Relaxed structures from a DFT study of interstitial Pd at the perfect screw dislocation in Si (Fd-3m)

They can include metastable forms and reference structures, such as a clean host or a free molecule. Learned potentials proposed many of the starting structures, and made any amorphous part.

The defect in the dipole's cell (PdSi576), relaxed in r2SCAN:
577
Lattice="20.3435 -18.8596 1.9249 19.8426 18.8596 -1.9245 0 0 15.3992" pbc="T T T"
Si 28.887 9.821 -0.944
Si 13.284 8.965 -0.692
Si 26.654 9.076 -0.724
Si 13.28 6.61 -0.627
Si 15.504 9.771 -0.554
Si 24.411 13.011 -0.57
Si 17.763 5.876 -0.459
Si 24.436 5.927 -0.523
Si 19.973 9.039 -0.491
Si 22.193 9.846 -0.529
Si 15.504 12.128 -0.524
Si 22.188 12.204 -0.482
Si 19.98 6.683 -0.446
Si 17.723 12.929 -0.447
Si 17.79 3.522 -0.318
Si 17.704 15.283 -0.32
Si 19.914 16.103 -0.296
Si 19.855 18.455 -0.052
Si 13.571 -0.452 0.049
Si 15.735 0.364 -0.028
Si 39.073 0.382 -0.003
Si 5.598 0.443 0.078
Si 28.795 0.526 0.279
Si 32.395 2.566 0.296
Si 34.597 3.464 0.311
Si 24.646 -3.505 0.394
Si 13.504 -2.811 0.36
Si 5.489 2.787 0.355
Si 26.868 -2.697 0.535
Si 11.319 -3.7 0.645
Si 7.72 3.51 0.605
Si 11.306 -6.019 0.723
Si 7.712 5.885 0.701
Si 29.145 -6.67 0.835
Si 30.01 6.681 0.876
Si 30.018 9.038 0.934
Si 9.053 -6.681 1.05
Si 9.926 6.653 1.048
Si 9.926 9.017 0.968
Si 31.36 -5.9 1.178
Si 27.76 6.006 1.187
Si 12.162 9.762 1.188
Si 25.545 9.851 1.248
Si 31.352 -3.524 1.271
Si 12.205 2.678 1.349
Si 27.744 3.686 1.271
Si 14.41 5.845 1.345
Si 25.545 12.216 1.305
Si 6.763 -2.661 1.38
Si 16.632 6.645 1.44
Si 23.323 6.708 1.413
Si 16.626 9.001 1.388
Si 23.318 9.065 1.378
Si 18.846 9.805 1.433
Si 14.38 12.915 1.386
Si 4.545 -3.485 1.501
Si 33.581 -2.792 1.524
Si 25.56 2.796 1.54
Si 14.425 3.487 1.492
Si 21.104 5.902 1.486
Si 18.839 12.16 1.473
Si 21.056 12.967 1.465
Si 10.287 -0.548 1.602
Si 18.915 2.734 1.64
Si 21.126 3.546 1.62
Si 21.029 15.321 1.602
Si 33.468 -0.43 1.781
Si 25.5 0.435 1.839
Si 23.336 -0.383 1.917
Si 35.727 0.34 1.871
Si 2.201 0.416 1.903
Si 12.406 0.355 1.883
Si 18.989 0.384 1.905
Si 16.782 -0.432 1.955
Si 6.677 -0.336 2.026
Si 19.165 -16.125 2.17
Si 21.375 -15.306 2.198
Si 21.279 -3.541 2.208
Si 16.832 -2.785 2.186
Si 35.714 2.693 2.228
Si 21.349 -12.951 2.331
Si 19.089 -6.701 2.338
Si 21.307 -5.894 2.348
Si 14.62 -3.589 2.291
Si 23.49 -2.725 2.254
Si 4.364 3.576 2.281
Si 16.881 -12.221 2.371
Si 23.567 -12.148 2.406
Si 16.876 -9.862 2.424
Si 23.566 -9.79 2.439
Si 19.097 -9.057 2.38
Si 14.632 -5.943 2.421
Si 14.66 -13.036 2.463
Si 25.791 -6.628 2.512
Si 10.155 -2.771 2.512
Pd 33.253 2.283 2.462
Si 12.412 -9.089 2.629
Si 25.786 -8.983 2.575
Si 12.417 -6.74 2.634
Si 28.04 -3.496 2.58
Si 28.027 -5.864 2.698
Si 8.815 2.869 2.652
Si 31.11 3.527 2.671
Si 31.142 5.87 2.734
Si 28.798 0.557 2.801
Si 8.712 0.564 2.929
Si 28.89 9.836 2.914
Si 7.934 -5.863 3.041
Si 11.059 5.85 3.041
Si 32.508 -6.746 3.103
Si 28.892 2.855 3.11
Si 7.947 -3.494 3.156
Si 30.248 -2.77 3.217
Si 11.062 3.484 3.181
Si 13.284 6.635 3.229
Si 26.659 6.718 3.171
Si 13.278 8.997 3.163
Si 26.661 9.076 3.154
Si 24.437 5.932 3.337
Si 15.504 9.781 3.296
Si 22.192 9.837 3.316
Si 15.497 12.138 3.324
Si 24.409 13 3.268
Si 34.712 -3.588 3.437
Si 17.757 5.867 3.387
Si 19.977 6.675 3.399
Si 19.971 9.031 3.355
Si 22.188 12.195 3.363
Si 17.717 12.939 3.404
Si 36.926 -2.789 3.543
Si 3.395 -2.718 3.482
Si 15.565 2.697 3.473
Si 17.781 3.511 3.526
Si 24.451 3.577 3.465
Si 17.694 15.295 3.534
Si 22.243 2.766 3.568
Si 19.905 16.107 3.559
Si 26.766 -0.342 3.712
Si 3.244 -0.377 3.818
Si 36.877 -0.435 3.769
Si 15.607 0.355 3.829
Si 22.292 0.416 3.831
Si 39.083 0.383 3.826
Si 19.833 18.458 3.823
Si 13.382 -0.459 3.93
Si 20.103 -0.403 3.858
Si 5.408 0.438 3.897
Si 32.462 0.399 3.91
Si 22.499 -16.094 4.097
Si 18.064 -15.326 4.141
Si 17.952 -3.57 4.126
Si 20.163 -2.755 4.104
Si 30.368 -0.548 4.132
Si 24.636 -3.488 4.241
Si 13.491 -2.803 4.209
Si 5.475 2.796 4.207
Si 18.007 -12.974 4.28
Si 24.688 -12.93 4.333
Si 20.231 -12.176 4.267
Si 20.222 -9.82 4.308
Si 22.445 -9.016 4.349
Si 15.755 -6.727 4.333
Si 22.439 -6.658 4.297
Si 17.973 -5.925 4.257
Si 34.47 3.521 4.319
Si 13.536 -12.249 4.439
Si 15.756 -9.085 4.366
Si 24.661 -5.85 4.392
Si 26.856 -2.667 4.358
Si 26.911 -12.149 4.504
Si 13.538 -9.893 4.504
Si 26.912 -9.794 4.517
Si 11.259 -3.524 4.459
Si 7.66 3.686 4.492
Si 11.265 -5.899 4.558
Si 32.18 2.745 4.619
Si 7.671 6.005 4.566
Si 29.148 -6.684 4.689
Si 30.008 6.675 4.717
Si 29.141 -9.043 4.763
Si 9.93 9.025 4.819
Si 30.013 9.032 4.784
Si 9.049 -6.662 4.909
Si 9.923 6.667 4.893
Si 31.4 -6.018 5.013
Si 31.412 -3.698 5.085
Si 27.8 3.51 5.15
Si 27.798 5.887 5.051
Si 12.159 9.776 5.064
Si 25.53 9.875 5.096
Si 6.774 -2.694 5.199
Si 12.216 2.648 5.226
Si 14.41 5.831 5.191
Si 16.628 8.996 5.233
Si 23.312 9.067 5.229
Si 25.531 12.228 5.158
Si 14.382 12.913 5.246
Si 4.553 -3.503 5.337
Si 14.435 3.469 5.345
Si 21.096 5.906 5.335
Si 16.632 6.638 5.287
Si 23.313 6.71 5.264
Si 18.85 9.802 5.279
Si 18.845 12.16 5.316
Si 21.065 12.97 5.31
Si 33.597 -2.808 5.367
Si 8.693 0.533 5.449
Si 25.572 2.787 5.394
Si 21.043 15.327 5.444
Si 18.906 2.736 5.485
Si 21.116 3.551 5.467
Si 6.575 -0.37 5.729
Si 33.664 -0.449 5.69
Si 18.969 0.384 5.73
Si 25.689 0.441 5.66
Si 16.78 -0.435 5.757
Si 23.463 -0.374 5.76
Si 2.197 0.415 5.801
Si 35.829 0.358 5.753
Si 12.303 0.324 5.876
Si 19.175 -16.127 6.028
Si 21.385 -15.314 6.046
Si 16.826 -2.785 6.026
Si 14.615 -3.594 6.135
Si 21.29 -3.53 6.062
Si 23.505 -2.716 6.113
Si 35.676 2.693 6.108
Si 4.362 3.575 6.138
Si 21.355 -12.958 6.18
Si 16.879 -12.207 6.231
Si 19.099 -9.049 6.234
Si 19.094 -6.693 6.192
Si 21.313 -5.886 6.2
Si 14.65 -12.994 6.341
Si 23.574 -12.154 6.256
Si 16.877 -9.851 6.279
Si 23.566 -9.798 6.288
Si 14.631 -5.948 6.262
Si 25.793 -9.015 6.419
Si 12.408 -6.731 6.435
Si 25.787 -6.653 6.355
Si 28.009 -3.499 6.402
Si 8.826 2.755 6.357
Si 12.406 -9.089 6.45
Si 28.011 -5.867 6.541
Si 10.165 -2.881 6.505
Si 31.063 3.551 6.589
Si 31.12 5.905 6.601
Si 30.354 -0.571 6.656
Si 10.269 -0.576 6.78
Si 28.885 9.827 6.761
Si 7.917 -5.858 6.9
Si 30.257 -2.88 6.926
Si 11.043 5.845 6.883
Si 32.503 -6.729 6.999
Si 7.917 -3.493 7.035
Si 11.033 3.478 7.003
Si 26.648 6.729 6.973
Si 13.285 8.963 7.005
Si 26.653 9.078 6.977
Si 28.871 2.769 7.122
Si 13.28 6.608 7.071
Si 15.506 9.765 7.141
Si 24.412 13.01 7.128
Si 17.763 5.876 7.239
Si 24.435 5.928 7.178
Si 19.973 9.038 7.207
Si 22.194 9.845 7.169
Si 15.508 12.121 7.167
Si 22.189 12.203 7.216
Si 17.725 12.928 7.249
Si 34.708 -3.592 7.292
Si 3.417 -2.72 7.322
Si 15.581 2.705 7.332
Si 24.445 3.573 7.31
Si 19.981 6.682 7.253
Si 36.919 -2.785 7.404
Si 22.234 2.766 7.408
Si 17.791 3.522 7.38
Si 17.707 15.283 7.374
Si 19.917 16.102 7.401
Si 32.39 0.331 7.555
Si 22.288 0.413 7.636
Si 19.859 18.454 7.643
Si 13.572 -0.452 7.748
Si 3.377 -0.377 7.673
Si 20.081 -0.403 7.685
Si 26.661 -0.371 7.709
Si 36.873 -0.435 7.669
Si 15.736 0.364 7.671
Si 39.063 0.386 7.701
Si 5.6 0.442 7.776
Si 20.155 -2.753 7.95
Si 22.494 -16.091 7.96
Si 18.04 -15.339 7.98
Si 17.943 -3.564 7.973
Si 28.778 0.535 7.994
Si 18.012 -12.985 8.124
Si 20.231 -12.18 8.112
Si 22.437 -6.664 8.147
Si 17.967 -5.919 8.106
Si 24.643 -3.506 8.094
Si 13.505 -2.811 8.06
Si 5.494 2.787 8.052
Si 34.526 3.472 8.09
Si 24.691 -12.929 8.193
Si 20.223 -9.824 8.156
Si 15.752 -9.077 8.219
Si 22.444 -9.02 8.197
Si 15.747 -6.721 8.186
Si 24.66 -5.864 8.239
Si 26.864 -2.697 8.236
Si 13.52 -12.21 8.307
Si 11.32 -3.7 8.345
Si 32.31 2.646 8.266
Si 7.724 3.509 8.303
Si 26.906 -12.129 8.402
Si 13.521 -9.851 8.361
Si 26.909 -9.779 8.394
Si 11.306 -6.019 8.422
Si 7.712 5.884 8.4
Si 29.144 -6.672 8.534
Si 29.144 -9.036 8.614
Si 30.001 6.7 8.587
Si 30.014 9.053 8.645
Si 9.927 6.651 8.747
Si 9.926 9.015 8.667
Si 9.052 -6.676 8.752
Si 31.36 -5.905 8.877
Si 27.753 6.014 8.891
Si 12.162 9.757 8.886
Si 25.543 9.853 8.949
Si 31.353 -3.531 8.968
Si 12.205 2.678 9.048
Si 27.726 3.695 8.983
Si 14.41 5.845 9.044
Si 25.544 12.217 9.005
Si 6.764 -2.662 9.078
Si 16.632 6.644 9.139
Si 23.321 6.709 9.113
Si 16.626 9.001 9.087
Si 23.316 9.066 9.078
Si 18.847 9.803 9.131
Si 14.385 12.896 9.078
Si 4.546 -3.486 9.199
Si 33.584 -2.804 9.218
Si 25.549 2.795 9.248
Si 14.426 3.487 9.191
Si 21.103 5.903 9.186
Si 18.841 12.157 9.169
Si 21.057 12.967 9.164
Si 10.288 -0.548 9.301
Si 18.913 2.735 9.34
Si 21.124 3.547 9.32
Si 21.031 15.321 9.3
Si 33.471 -0.457 9.495
Si 25.496 0.434 9.544
Si 23.332 -0.383 9.619
Si 2.204 0.416 9.598
Si 12.407 0.355 9.582
Si 18.989 0.385 9.605
Si 35.698 0.358 9.596
Si 16.782 -0.431 9.654
Si 6.679 -0.337 9.724
Si 19.159 -16.122 9.875
Si 21.371 -15.306 9.897
Si 21.278 -3.541 9.908
Si 16.833 -2.784 9.886
Si 21.348 -12.951 10.031
Si 19.088 -6.701 10.038
Si 21.307 -5.895 10.048
Si 14.62 -3.587 9.991
Si 23.488 -2.725 9.954
Si 35.657 2.702 9.96
Si 4.37 3.576 9.977
Si 16.881 -12.22 10.074
Si 23.567 -12.148 10.105
Si 16.875 -9.861 10.125
Si 23.566 -9.791 10.138
Si 19.097 -9.057 10.081
Si 14.632 -5.941 10.122
Si 14.657 -13.023 10.17
Si 25.789 -6.63 10.211
Si 10.155 -2.771 10.212
Si 12.41 -9.081 10.335
Si 25.785 -8.985 10.275
Si 12.416 -6.734 10.337
Si 28.037 -3.499 10.277
Si 31.151 3.482 10.288
Si 28.026 -5.867 10.398
Si 8.816 2.869 10.352
Si 31.15 5.851 10.418
Si 28.796 0.56 10.509
Si 8.713 0.563 10.629
Si 28.885 9.845 10.619
Si 7.933 -5.86 10.743
Si 11.06 5.85 10.741
Si 32.509 -6.753 10.799
Si 28.901 2.865 10.804
Si 7.946 -3.492 10.857
Si 30.247 -2.781 10.911
Si 11.063 3.483 10.881
Si 13.284 6.634 10.929
Si 26.655 6.724 10.875
Si 13.278 8.996 10.863
Si 26.658 9.081 10.857
Si 24.434 5.934 11.038
Si 15.504 9.779 10.996
Si 22.191 9.839 11.017
Si 15.498 12.135 11.025
Si 24.408 13.001 10.968
Si 34.724 -3.614 11.12
Si 17.756 5.868 11.087
Si 19.976 6.676 11.1
Si 19.97 9.032 11.056
Si 22.187 12.196 11.063
Si 17.719 12.933 11.101
Si 36.932 -2.796 11.236
Si 3.397 -2.718 11.18
Si 15.564 2.698 11.174
Si 17.779 3.512 11.226
Si 24.443 3.58 11.168
Si 17.699 15.287 11.227
Si 22.237 2.767 11.269
Si 19.908 16.105 11.258
Si 26.765 -0.343 11.415
Si 3.246 -0.378 11.514
Si 36.889 -0.443 11.457
Si 15.607 0.356 11.529
Si 22.289 0.416 11.533
Si 32.493 0.352 11.539
Si 39.094 0.381 11.52
Si 19.841 18.456 11.518
Si 13.382 -0.458 11.63
Si 20.101 -0.403 11.559
Si 5.41 0.438 11.595
Si 22.507 -16.094 11.789
Si 18.033 -15.346 11.834
Si 17.952 -3.57 11.826
Si 20.163 -2.755 11.804
Si 30.377 -0.561 11.816
Si 24.636 -3.489 11.941
Si 13.491 -2.802 11.909
Si 5.476 2.796 11.905
Si 34.519 3.482 11.946
Si 18.008 -12.989 11.976
Si 24.69 -12.931 12.032
Si 20.228 -12.181 11.966
Si 20.221 -9.823 12.007
Si 22.443 -9.018 12.049
Si 15.755 -6.726 12.034
Si 22.438 -6.659 11.997
Si 17.973 -5.925 11.957
Si 13.537 -12.242 12.144
Si 15.757 -9.083 12.067
Si 24.66 -5.852 12.092
Si 26.855 -2.67 12.058
Si 32.293 2.676 12.114
Si 26.912 -12.15 12.203
Si 13.538 -9.888 12.208
Si 26.911 -9.796 12.216
Si 11.259 -3.521 12.16
Si 7.66 3.686 12.191
Si 11.265 -5.895 12.261
Si 7.671 6.005 12.266
Si 29.146 -6.689 12.388
Si 30.015 6.66 12.407
Si 29.14 -9.047 12.462
Si 9.93 9.025 12.519
Si 30.016 9.023 12.476
Si 9.047 -6.655 12.613
Si 9.923 6.667 12.593
Si 31.399 -6.03 12.71
Si 27.8 5.887 12.749
Si 31.411 -3.713 12.778
Si 27.802 3.51 12.847
Si 12.159 9.776 12.765
Si 25.528 9.877 12.799
Si 6.773 -2.693 12.9
Si 12.215 2.649 12.926
Si 14.409 5.832 12.892
Si 16.627 8.999 12.936
Si 23.31 9.069 12.93
Si 25.529 12.23 12.86
Si 14.382 12.911 12.948
Si 4.552 -3.502 13.037
Si 33.61 -2.854 13.044
Si 14.434 3.47 13.045
Si 21.095 5.907 13.036
Si 16.632 6.64 12.989
Si 23.311 6.712 12.965
Si 18.849 9.803 12.98
Si 18.844 12.16 13.018
Si 21.063 12.971 13.012
Si 8.693 0.533 13.15
Si 25.572 2.785 13.089
Si 21.041 15.327 13.146
Si 18.904 2.736 13.186
Si 21.113 3.552 13.168
Si 33.692 -0.512 13.32
Si 6.573 -0.369 13.43
Si 35.845 0.336 13.438
Si 18.968 0.384 13.431
Si 25.687 0.44 13.361
Si 16.779 -0.435 13.457
Si 23.462 -0.375 13.461
Si 2.203 0.414 13.499
Si 12.302 0.325 13.577
Si 19.192 -16.128 13.704
Si 21.396 -15.314 13.734
Si 16.825 -2.785 13.726
Si 14.615 -3.594 13.835
Si 21.289 -3.531 13.762
Si 23.505 -2.717 13.813
Si 35.732 2.678 13.752
Si 4.362 3.575 13.837
Si 21.357 -12.958 13.877
Si 16.883 -12.214 13.926
Si 19.099 -9.052 13.933
Si 19.093 -6.695 13.891
Si 21.313 -5.888 13.9
Si 14.661 -13.019 14.03
Si 23.575 -12.154 13.955
Si 16.877 -9.856 13.977
Si 23.566 -9.799 13.987
Si 14.631 -5.948 13.962
Si 25.793 -9.017 14.118
Si 12.407 -6.73 14.136
Si 25.785 -6.656 14.054
Si 28.006 -3.508 14.1
Si 8.824 2.756 14.058
Si 31.076 3.516 14.128
Si 12.406 -9.087 14.151
Si 28.009 -5.873 14.24
Si 10.164 -2.88 14.206
Si 30.352 -0.596 14.323
Si 31.132 5.876 14.281
Si 10.268 -0.575 14.481
Si 7.915 -5.854 14.602
Si 30.254 -2.896 14.618
Si 11.043 5.846 14.584
Si 32.503 -6.729 14.7
Si 7.915 -3.49 14.736
Si 11.031 3.478 14.703
Si 26.651 6.727 14.673
Si 28.898 2.759 14.799
Si 34.708 -3.594 14.995
Si 3.416 -2.72 15.023
Si 15.581 2.706 15.033
Si 24.447 3.572 15.007
Si 36.926 -2.802 15.097
Si 22.236 2.766 15.106
Si 32.424 0.251 15.154
Si 22.287 0.413 15.335
Si 36.894 -0.458 15.35
Si 3.374 -0.376 15.375
Si 20.081 -0.404 15.384
Si 26.671 -0.371 15.405
Si 20.154 -2.754 15.649
Si 22.495 -16.092 15.655
Si 18.078 -15.341 15.657
Si 17.943 -3.565 15.672
Si 18.017 -12.988 15.82
Si 20.234 -12.179 15.81
Si 22.438 -6.663 15.847
Si 17.966 -5.921 15.806
Si 24.691 -12.929 15.892
Si 20.225 -9.824 15.855
Si 15.751 -9.081 15.917
Si 22.445 -9.02 15.896
Si 15.746 -6.724 15.885
Si 24.661 -5.864 15.939
Si 13.528 -12.228 15.994
Si 26.906 -12.129 16.102
Si 13.523 -9.863 16.054
Si 26.909 -9.778 16.094
Si 29.145 -9.034 16.314
